rupture of the Si-O bond of SiF2-O in cyclic SiF2O(SiH2O)4 by HF in water, SiF2O(SiH2O)4 serving as a cluster model of SiO2, 3 further explicit waters, etchant at 1 mol/L, associative path by ωB97M-V/C-PCM//B3LYP-D4 (remark: this method missed its lab check) => ΔGPC relative to isolated reactants (T = 25 °C) 37.0 kJ/mol
the aqueous cleavage of the Si-O bond of SiF-O at a corner of the prism Si6O9, on the edge between its two triangles, whose other corners bear H (a cluster model of SiO2) by acid hydrolysis with H3O⁺, 3 further explicit waters, etchant at 1 mol/L, associative path by ωB97M-V/C-PCM//B3LYP-D4 (remark: this method missed its lab check; probably too high, as the hydronium must stay beside the bond) => ΔGPC relative to isolated reactants (T = 25 °C) 52.3 kJ/mol
the aqueous cleavage of the W-O bond of WO2(OH)-OWO2OH (a cluster model of WO3) by HF2⁻, 3 further explicit waters, etchant at 1 mol/L, a path on which the metal first binds the new group by ωB97M-V/C-PCM//B3LYP-D4 (remark: this method missed its lab check; includes the metal's uptake of water; the metal may hold too few waters; forms with a further bridge, which can be much lower, were left out) => ΔGPC relative to isolated reactants (T = 25 °C) -133.8 kJ/mol
HF-mediated Si–O bond scission in the SiO2 model cluster Si(OH)2F-OSiH3 in water, 6 further explicit waters, etchant at 1 mol/L, associative path by ωB97M-V/C-PCM//B3LYP-D4 (remark: this method missed its lab check) => ΔGPC relative to isolated reactants (T = 25 °C) 19.1 kJ/mol
oxidation of the Ge–Si bond in the SiGe cluster model GeH2(SiH3)-SiH3 by H2O2 in aqueous solution, 6 further explicit waters, etchant at 1 mol/L, multistep oxidation by r²SCAN-D4/SMD//B3LYP-D4 (remark: this method missed its lab check) => ΔGPC relative to isolated reactants (T = 25 °C) -381.2 kJ/mol
Si-N bond breaking in silicon nitride (modeled by the cluster Si(NH2)(OH)2-NHSiH3) by an aqueous F⁻/NH4⁺ etchant, 3 further explicit waters, etchant at 1 mol/L, its parts already together, associative path by ωB97M-V/SMD//B3LYP-D4 (remark: this method missed its lab check) => ΔGPC relative to isolated reactants (T = 25 °C) -42.9 kJ/mol
HF2⁻-mediated Ga–O bond scission in the Ga2O3 model cluster GaF2(H2O)-OGa(OH)2(H2O) in water, 3 further explicit waters, etchant at 1 mol/L, a path on which the metal first binds the new group by ωB97M-V/C-PCM//B3LYP-D4 (remark: this method missed its lab check; includes the metal's uptake of water; the metal may hold too few waters; forms with a further bridge, which can be much lower, were left out) => ΔGPC relative to isolated reactants (T = 25 °C) -53.1 kJ/mol
hydrolysis of the Si–O bond in the SiO2 cluster model Si(OH)F2-OSiH3 by H2O in aqueous solution, 1 further explicit water, in pure water, associative path by ωB97M-V/SMD//B3LYP-D4 (remark: this method missed its lab check) => ΔGPC relative to isolated reactants (T = 25 °C) 20.9 kJ/mol
Si-O bond cleavage in Si(OH)F2-OH by H2F3⁻ in aqueous solution, 3 further explicit waters, etchant at 1 mol/L, associative path by r²SCAN-D4/SMD//B3LYP-D4 (remark: this method missed its lab check) => ΔGPC relative to isolated reactants (T = 25 °C) -59.9 kJ/mol
splitting of the silicon model compound Si(OH)F2-SiH3 at the Si-Si bond by HF in water, 3 further explicit waters, etchant at 1 mol/L, associative path by DLPNO-CCSD(T)/CBS//B3LYP-D4 plus ωB97M-V/SMD solvation (remark: this method missed its lab check) => ΔGPC relative to isolated reactants (T = 25 °C) -93.3 kJ/mol
hydrolysis of the Si–O bond in the SiO2 cluster model SiF3-OSiH3 by H2O in aqueous solution, no further explicit waters, etchant at 1 mol/L, associative path by LC-ωPBE-D3(BJ)/SMD//B3LYP-D4 (remark: this method missed its lab check) => ΔGPC relative to isolated reactants (T = 25 °C) 22.5 kJ/mol
water attack on the Si-O bond of Si(OH)3-OH, assisted by NH3, in aqueous solution, 3 further explicit waters, etchant at 1 mol/L, associative path by DLPNO-CCSD(T)/CBS//B3LYP-D4 plus ωB97M-V/SMD solvation (remark: this method missed its lab check) => ΔGPC relative to isolated reactants (T = 25 °C) 32.9 kJ/mol
H2PO4⁻-mediated W–O bond scission in the WO3 model cluster WO2(OH)-OWO2OH in water, 3 further explicit waters, etchant at 1 mol/L, a path on which the metal first binds the new group by r²SCAN-D4/SMD//B3LYP-D4 (remark: this method missed its lab check; includes the metal's uptake of water; the metal may hold too few waters; forms with a further bridge, which can be much lower, were left out) => ΔGPC relative to isolated reactants (T = 25 °C) -61.4 kJ/mol
the aqueous cleavage of the Si-Ge bond of Si(GeH3)(OH)2-GeH3 (a cluster model of SiGe) by F⁻, 2 further explicit waters, etchant at 1 mol/L, associative path by LC-ωPBE-D3(BJ)/SMD//B3LYP-D4 (remark: this method missed its lab check) => ΔGPC relative to isolated reactants (T = 25 °C) -62.1 kJ/mol
HCl-mediated Al–P bond scission in the AlP model cluster AlCl2(H2O)-PH2 in water, 3 further explicit waters, etchant at 1 mol/L, its parts already together, a path on which the metal first binds the new group by DLPNO-CCSD(T)/CBS//B3LYP-D4 plus ωB97M-V/SMD solvation (remark: this method missed its lab check; includes the metal's uptake of water; the metal may hold too few waters) => ΔGPC relative to isolated reactants (T = 25 °C) -97.6 kJ/mol
Si–O bond scission in Si(OH)2F-OSi(OH)3, a molecular model of SiO2, via acidic hydrolysis with H3O⁺ in water, 4 further explicit waters, etchant at 1 mol/L, associative path by LC-ωPBE-D3(BJ)/SMD//B3LYP-D4 (remark: this method missed its lab check; probably too high, as the hydronium must stay beside the bond) => ΔGPC relative to isolated reactants (T = 25 °C) 45.4 kJ/mol